First-principles data

Task: estimate the HSE06 hybrid DFT result for the complex formed by an iron substitutional on gallium and a calcium substitutional on gallium in GaN (gallium nitride) (charge -1, spin 5/2, about Cs symmetry, nucleus: Ga with 4 N at 1.90 to 1.96 Å, 3.21 Å from the atom with the most spin, mean of 2 alike) (remark: the isotropic part lacks core polarization).
Answer: isotropic ⁶⁹Ga hyperfine coupling a 9.05 MHz and axial ⁶⁹Ga hyperfine coupling b (A∥ = a + 2b) 1.48 MHz

Task: estimate the r2SCAN on HSE06 geometries result for Li on Ga's site in beta-Ga2O3 in C2/m (charge +1, spin 3/2, on the Ga site with 4 O at a mean 1.84 Å, about Cs symmetry, nucleus: Ga with 6 O at 1.93 to 2.06 Å, 2.03 Å from the atom with the most spin, mean of 2 alike) (remark: the ground state is unsure; the isotropic part lacks core polarization; in a test radical the isotropic part was over 25% off the all-electron value).
Answer: isotropic ⁶⁹Ga hyperfine coupling a -22.5 MHz and axial ⁶⁹Ga hyperfine coupling b (A∥ = a + 2b) -0.32 MHz